## Pt(111) on top of AlF3(0001)
r2SCAN+rVV10 results
remark: this method failed a lab check: work of separation
interfacial work of separation: 0.470 J/m2

## RhF3(01-12) on top of hexagonal GaN(10-10)
r2SCAN+rVV10 results
interfacial work of separation: 1.58 J/m2
shortest film–substrate distance: 1.85 Å
dipole potential step across the interface: 2.08 eV

## In2Se3-tet on HfNI
r2SCAN+rVV10 with HSE06 band edges results
conduction band lineup (top layer measured from the bottom layer): -0.112 eV

## SnSe2 on MoSe2
r2SCAN+rVV10 with HSE06 band edges results
conduction band lineup (top layer measured from the bottom layer): -1.21 eV